Computed values

gas-phase dissociative electron attachment e⁻ + SnMe(OMe) → SnMe⁻ + OCH3 by r2SCAN-D4//ωB97X-D3(BJ) (remark: not checked against measurements) → reaction threshold energy from thermochemistry at 0 K 2.19 eV